{"compound": "Pd2SrZr", "space_group": "P4/mmm", "method": "mBEEF", "density of states within about 0.2 eV of the Fermi energy [states/eV per atom]": 0.586, "mean carrier speed at the Fermi energy [10⁵ m/s]": 4.370}
{"compound": "C5HfTa4", "space_group": "I4/m", "method": "r2SCAN", "density of states within about 0.2 eV of the Fermi energy [states/eV per atom]": 0.276}